First-principles data

r2SCAN run on CaIr2O6 (space group P-31m), (11-20) surface, 7.9 Å film finished: electron affinity (EA) = 5.7 eV
r2SCAN run on Al6PtCoNb4 (space group P-3m1) finished: crystallographic density Dx = 7.214 g cm⁻³, average nearest-neighbor distance = 2.562 Å, unit-cell edge length a = 5.155 Å, unit-cell edge length c = 7.876 Å, average bond length from Co to its 6 closest atoms = 2.422 Å, average bond length from Pt to its 6 closest atoms = 2.536 Å
r2SCAN run on Ni2PdSi3 (space group P4mm), Sn_Si (site 1 of 6), 1-in-24 replacement finished: substitution energy = 1.2 eV
HSE06 run on Hf3ZrCN2 (space group R3m), Cl substituting for N (next to 6 Hf), 1 in 8 (remark: doubtful: it includes the strain energy of another functional's geometry) finished: substitution energy = 3.7 eV
LDA run on Al2InSb3 (space group Pm) finished: computed largest gap near EF = 0.602 eV, computed E_gap (HOMO-LUMO) = 0.602 eV
r2SCAN run on InScSr(1 0 0) (space group P4/nmm), 12.3 Å thin film finished: IP = 3.3 eV
PBEsol run on FeMg2O4 (space group Fddd), neutral O_i, 28-atom supercell, elemental reference states (remark: doubtful: it relaxed to a cell whose proportions differ from the given one's by over 8%) finished: formation energy = 1.5 eV
HSE06 run on Ta4HfSi3(1 0 1) (space group I4/mcm), 9.0 Å thin film finished: computed band gap Eg = 0.0 eV